Computed values

Q: What does r²SCAN give for monoclinic Sr2PtRhO6 (C2/m, monoclinic)?
A: The electron effective mass me* at 2° from the (001) normal is 8.4 m_e, the b-axis electron effective mass is 14 m_e and the effective mass of electrons at an angle of 2° to the crystallographic a axis is 22 m_e.